{"formula": "amorphous indium-zinc oxide (1:2 In:Zn)", "case": "Zn atom (bonded to 4 O at 1.93 to 2.09 Å), defect-free, quenched sample 1", "xc": "r²SCAN", "remark": "such values missed their lab check; a learned potential made the glass", "⁶⁷Zn quadrupole coupling C_Q (eQV_zz/h) [MHz]": 22.3, "EFG asymmetry parameter η": 0.88}
{"formula": "a-In–Ga–Zn–O with cation ratio In:Ga:Zn = 3:2:1", "case": "O atom (bonded to 2 In and 1 Ga; to 3 In and 1 Ga without the defect; 3.09 Å from the defect) at interstitial H (charge -1; as a hydroxyl; nearest metals Zn at 2.6 Å, Ga at 2.6 Å, In at 2.8 Å, Ga at 2.9 Å and Zn at 3.3 Å)", "xc": "HSE06 on r²SCAN geometries", "remark": "such values missed their lab check; a learned potential made the glass; metals trap two of the electrons, and in HSE06 such forms are almost never as stable as charge +1; includes a lasting rearrangement of the glass", "NQCC C_Q for ¹⁷O [MHz]": 3.63}
{"formula": "AuBe5", "sg": "F-43m", "case": "r2SCAN structure", "xc": "r²SCAN + Boltzmann transport with a constant mean free path", "remark": "not checked against measurements", "[ρ(B) − ρ(0)]/ρ(0) (orbital, B ⊥ J, mean of three axes, Bλ = 100 T nm) [%]": 0.30, "[ρ(B) − ρ(0)]/ρ(0) (orbital, B ⊥ J, mean of three axes, Bλ = 1000 T nm) [%]": 17, "ordinary (orbital) longitudinal magnetoresistance averaged over three axes at a field–mean-free-path product of 100 T nm [%]": 0.28, "ordinary (orbital) longitudinal magnetoresistance averaged over three axes at a field–mean-free-path product of 1000 T nm [%]": 9.4}
{"formula": "N on C's site with added H near the interface of SiO2 on 4H-SiC(11-20)", "case": "2.4 Å into the 4H-SiC from interface 1", "xc": "r²SCAN", "remark": "one site in one model; the passivant doesn't stay bonded at the defect; not checked against measurements", "H binding energy at fixed charge state q = 0 (free-atom reference, positive = bound) [eV]": 3.04, "binding energy relative to an isolated H atom (positive if bound) with the Fermi level at the 4H-SiC valence band maximum [eV]": 2.00, "hydrogen binding energy referenced to the isolated atom (Fermi energy at the center of the 4H-SiC bandgap, positive if favorable) [eV]": 3.04, "E_bind(H) (isolated-atom reference, exothermic positive, E_F = E_CBM of 4H-SiC) [eV]": 2.05}
{"formula": "diamond (carbon)", "case": "Li in an interstitial position (Liᵢ), charge -1, no free-carrier scattering", "xc": "HSE06 (partly with r²SCAN force constants) + T-matrix and Boltzmann transport", "remark": "the same calculation in r2SCAN missed its lab check on dopants that give free carriers; from a small supercell, whose images affect the defect strongly", "κ_lat(300 K) at a defect concentration of 1×10¹⁷ cm⁻³ [W/m-K]": 2610, "κ_lat(300 K) at a defect concentration of 1×10¹⁸ cm⁻³ [W/m-K]": 2520, "phonon contribution to the thermal conductivity at 300 K with 1 × 10¹⁹ defects per cm³ [W/m-K]": 1960, "κ_L at 300 K with 1 × 10²⁰ defects/cm³ [W/m-K]": 987, "lattice thermal conductivity at 300 K for a defect concentration of 1 × 10²¹ cm⁻³ [W/m-K]": 409}
{"formula": "reaction of MoO₂Br₂ with SiH₂Cl₂ to form MoO₂(SiHCl₂)Br and HBr in the gas phase", "xc": "transition-state theory with Eckart tunneling on r²SCAN-D4//ωB97X-D3(BJ)", "remark": "not checked against measurements", "log10 of the bimolecular rate constant in cm³/(molecule·s) at 100 °C (high-pressure limit)": -36.8, "log10 of the bimolecular rate constant in cm³/(molecule·s) at 200 °C (high-pressure limit)": -32.1, "log10 of the bimolecular rate constant in cm³/(molecule·s) at 300 °C (high-pressure limit)": -29.0, "log10 of the bimolecular rate constant in cm³/(molecule·s) at 400 °C (high-pressure limit)": -26.8}
{"formula": "elementary step MoH₂* + H* → MoH* + H₂* on β-Mo₂N(001) with mixed Mo/N termination", "xc": "harmonic transition-state theory on r²SCAN+rVV10//rev-vdW-DF2", "remark": "the same calculation in rev-vdW-DF2 missed its lab check on barriers", "log10 of the forward rate constant in site⁻¹ s⁻¹ at 200 °C and unit coverages": 2.8, "log10 of the forward rate constant in site⁻¹ s⁻¹ at 300 °C and unit coverages": 4.8, "log10 of the forward rate constant in site⁻¹ s⁻¹ at 400 °C and unit coverages": 6.1, "log10 of the reverse rate constant in s⁻¹ at 300 °C, per site at unit coverages": 13.1}
{"formula": "gaseous InH2⁻", "case": "anion of: indium dihydride", "xc": "ωB97M-V//ωB97X-D3(BJ)", "spin degeneracy of the electronic ground state": 1}
{"formula": "bare Mo(110)", "case": "MoO2Cl2 adsorbed on a full inhibitor layer of benzenethiol (bound by PhSH → C6H5* + S* + ½ H2; 2.0 per nm²), less one molecule per cell,, 1.54 nm² cell", "xc": "transition-state theory on r²SCAN+rVV10", "remark": "not checked against measurements; with estimated vibrations", "Arrhenius E_des for intact molecular desorption at 400 °C [eV]": 5.23, "log10(A_des / s⁻¹) for molecular desorption at 400 °C": 18.2, "log10 of the molecular desorption rate constant in s⁻¹ at 250 °C": -32.2, "log10 of the molecular desorption rate constant in s⁻¹ at 400 °C": -21.0, "log10 of the molecular desorption rate constant in s⁻¹ at 550 °C": -13.8}
{"formula": "gaseous RuF(NH2)", "case": "name: amidofluororuthenium", "xc": "ωB97M-V//ωB97X-D3(BJ)", "remark": "not checked against measurements; spin-contaminated", "ionization energy without geometry relaxation [eV]": 8.87}
{"formula": "Ruddlesden–Popper (RP) compound Sr₄Ti₃O₁₀", "case": "stress-free", "xc": "r²SCAN+rVV10", "remark": "not checked against measurements", "energy relative to 3 perovskite SrTiO3 + 1 rock-salt SrO [meV per formula unit]": -242.3}
{"formula": "gaseous Al(CH2CHCH2)I2", "case": "10 Pa in 100 Pa of N2", "xc": "unimolecular rate theory on ωB97M(2)//PBE0-D3(BJ)", "remark": "the same calculation in ωB97M-V missed its lab check on main-group rates", "common logarithm of the total one-step unimolecular decomposition rate constant, in s⁻¹, at 100 °C": -14.1, "common logarithm of the total one-step unimolecular decomposition rate constant, in s⁻¹, at 200 °C": -8.4, "common logarithm of the total one-step unimolecular decomposition rate constant, in s⁻¹, at 300 °C": -4.6, "common logarithm of the total one-step unimolecular decomposition rate constant, in s⁻¹, at 400 °C": -1.8, "temperature at which the overall one-step unimolecular dissociation rate reaches 0.01 s⁻¹ [°C]": 390}
{"formula": "bare W(110) substrate", "case": "ordered monolayer of the alkyne C14H26 (R-C≡CH → RCC* + ½ H2, R = dodecyl), 3.54 molecules per nm², 1 per cell", "xc": "rev-vdW-DF2", "remark": "this kind of calculation missed its lab check; such tilts were far too large", "tail tilt angle θ from the surface normal [degrees]": 52}
{"formula": "V_O–N complex near the a-Al₂O₃/a-InGa₃Zn₂O₈ interface", "case": "2.6 Å into the amorphous InGa3Zn2O8 from interface 1", "xc": "r²SCAN", "remark": "one site in one model; the glass itself may hold the carrier; the same calculation in HSE06 missed its lab check", "thermodynamic charge-state transition energy (+1/-1) measured from the valence band top of amorphous InGa₃Zn₂O₈ [eV]": 1.41}
{"formula": "gas-phase dissociation Mo(NtBu)H2⁺ → MoH2 + NtBu⁺ (rearranged)", "xc": "ωB97M-V//ωB97X-D3(BJ)", "remark": "not checked against measurements; unsure, as CCSD(T) disagrees", "E_diss at 0 K [eV]": 3.55}
{"formula": "ZnLiGe", "sg": "P-6m2", "case": "r2SCAN structure", "xc": "PBEsol + Boltzmann transport with a constant mean free path", "remark": "the same calculation in r2SCAN missed its lab check; so anisotropic that a polycrystal's value can lie far from the mean", "ordinary R_H at 295 K (H ∥ a, low-field limit, negative if electron-like) [×10⁻¹⁰ m³/C]": 10.3, "weak-field ordinary Hall constant at 295 K for a c-axis field (positive if hole-like) [×10⁻¹⁰ m³/C]": 4.56, "ordinary Hall coefficient R_0 in the weak-field limit at 295 K, averaged over directions (negative for electron-like carriers) [×10⁻¹⁰ m³/C]": 8.40}
{"formula": "Zn_4/α-Al₂O₃(0001) (clean surface)", "case": "lowest form found, unreacted with the surface", "xc": "rev-vdW-DF2", "remark": "the same calculation in r2SCAN+rVV10 missed its lab check", "energy per atom to break the cluster up completely into isolated adatoms on the surface [eV]": 0.19, "binding energy of one atom to the rest of the adsorbed cluster, relative to an isolated adatom (positive if bound) [eV]": 0.43, "E_form per atom (vs. bulk metal) [eV]": 0.61, "cohesive energy per atom of the adsorbed cluster, including its bonding to the surface, vs. free atoms (positive = bound) [eV]": 0.50, "fragmentation energy, N → 2 + 2 atoms, both fragments adsorbed [eV]": 0.58}
{"formula": "Ta2N", "sg": "P-3m1", "case": "randomly placed H atoms on N sites, 3.0 per 100 lattice sites, or 9% of the N sites", "xc": "GGA-PBEsol", "calculated density [g/cm3]": 15.8, "volume dilatation referred to a perfect lattice of as many sites (uncertain by no less than 0.5 percentage points) [%]": -0.5}
{"formula": "additional H atom in a-MoN", "case": "mean over cells, no tunneling", "xc": "r²SCAN + harmonic transition-state theory", "remark": "not checked against measurements; an unconverged hop may be higher; for H in metallic glasses such barriers are mostly above the measured ones; a learned potential made the glass; may be off by several orders of magnitude", "log10 of the diffusion coefficient in m²/s at 25 °C": -28.5, "log10 of the diffusion coefficient in m²/s at 100 °C": -24.1, "log10 of the diffusion coefficient in m²/s at 400 °C": -16.1}
{"formula": "thermal ALD of Ni2Si on Ni-terminated δ-Ni2Si(100) (axes b < a < c) from Ni(EtCp)2, then Si2Cl6, then H2", "case": "doses: 10 Pa for 2 s then 100 Pa for 10 s then 100 Pa for 10 s, with 5 s purges", "xc": "a mean-field microkinetic model on optB88-vdW//rev-vdW-DF2 (worse than guessing on published processes)", "remark": "this model missed its lab check; growth from the precursor alone may be false; the model has no sink for the precursor's carbon, so any that stays limits growth; unlimited, CVD-like growth from an endless supply of gas, off the film's composition, with solid C favoured", "net Ni GPC at 200 °C [atoms/nm²]": 0.37, "net Si GPC at 200 °C [atoms/nm²]": 0.36, "net Ni GPC at 300 °C [atoms/nm²]": 0.49, "net Si GPC at 300 °C [atoms/nm²]": 0.48, "net Ni GPC at 400 °C [atoms/nm²]": 68, "net Si GPC at 400 °C [atoms/nm²]": 2.4}
{"formula": "gaseous FeI2(CO)4⁻", "case": "doublet, anion of: tetracarbonyldiiodoiron", "xc": "ωB97X-D3(BJ)", "highest I Hirshfeld spin population": 0.10, "Hirshfeld α − β electron population per carbonyl ligand": -0.04}
{"formula": "gas-phase reaction GeCl3(NiPr2) → GeCl3(NHiPr) + propene", "xc": "r²SCAN-D4//PBE0-D3(BJ)", "remark": "not checked against measurements", "enthalpy of reaction at 298 K [kJ/mol]": 62.7}
{"formula": "gaseous Mo(CO)2(NH3)", "case": "name: amminedicarbonylmolybdenum", "xc": "binary-encounter-Bethe (BEB) theory on Hartree-Fock orbitals with an ωB97M-V threshold", "remark": "not checked against measurements; Hartree-Fock's electronic state may differ from DFT's; a ground state's spin is unsure", "electron-impact ionisation rate coefficient for Maxwellian electrons at kT = 2 eV [m³/s]": 2.5e-15, "electron-impact ionisation rate coefficient for Maxwellian electrons at kT = 3 eV [m³/s]": 1.1e-14, "electron-impact ionisation rate coefficient for Maxwellian electrons at kT = 5 eV [m³/s]": 4.1e-14, "electron-impact ionisation rate coefficient for Maxwellian electrons at kT = 10 eV [m³/s]": 1.5e-13}
{"formula": "reaction of Si(OH)₂F-H with F⁻ in water that breaks the Si–H bond", "case": "3 further explicit waters, etchant at 1 mol/L, associative path", "xc": "DLPNO-CCSD(T)/CBS//B3LYP-D4 plus ωB97M-V/SMD solvation", "remark": "this method missed its lab check; the change with temperature is unreliable", "decadic logarithm of the Eyring–Polanyi rate per bond in s⁻¹ at 80 °C with etchant at 1 mol dm⁻³": -0.9}